Calculated properties

Formula	Case	Method	Remark	Result
1,3-dimethylimidazol-2-ylidene adsorbed on Ru(0001), with a full layer of H in fcc hollows	coverage 0.99 per nm², intact	rev-vdW-DF2	not checked against measurements; at best metastable, as a reacted form is lower in r2SCAN+rVV10	ΔE_ads (negative means binding) -1.01 eV
surface-bound HF on aluminum-terminated θ-CuAl₂(001)	-	rev-vdW-DF2	this method missed its lab check; some starts fell apart, so it may be short-lived	binding energy to the surface (negative if bound) -0.20 eV
SiHCl3 adsorbed on Si(100)-(2×1), with one NH2 and one H on each dimer, and every NH2 on the same side of the row	coverage 0.85 per nm², intact	ωB97M-V//r2SCAN+rVV10	not checked against measurements; distant slab atoms move, so it may depend on the cell's size	ΔE_ads (negative means binding) -0.52 eV
B₂H₆ on Si₀.₅Ge₀.₅(100)-(2×1):Cl, one Cl on every dimer atom	coverage 0.82 per nm², intact	ωB97M-V//r2SCAN+rVV10	not checked against measurements; one random arrangement of the alloy	ΔE_ads (negative means binding) -0.21 eV
HCHO adsorbed on hydroxylated monoclinic HfO2(-111), with 2.3 terminal OH and 2.3 bridging OH per nm²	coverage 0.76 per nm², intact	ωB97M-V//r2SCAN+rVV10	not checked against measurements; a bond of the surface opens	ΔE_ads (negative means binding) -1.47 eV
HCl adsorbed on Mo(110)	-	optB88-vdW//rev-vdW-DF2	the same calculation in rev-vdW-DF2 missed its lab check; some starts fell apart, so it may be short-lived	binding energy to the surface (negative if bound) -0.37 eV
OH adsorbed on hydroxylated bixbyite In2O3(111), with 3.4 bridging OH per nm²	coverage 0.56 per nm², intact	rev-vdW-DF2//r2SCAN+rVV10	not checked against measurements; a bond of the surface opens	ΔE_ads (negative means binding) -1.31 eV
3-hexyne adsorbed on bare α-MoO3(010)	coverage 0.77 per nm², intact	RPBE-D3//r2SCAN+rVV10	electrons probably enter the slab's conduction band, so it's sensitive to the cell and method; a bond of the surface opens	ΔE_ads (negative means binding) -0.87 eV